NbCoGe (niobium cobalt germanide) in Pnma, #62, (001) surface, 14.2 Å thin film by PBEsol -> work function 4.14 eV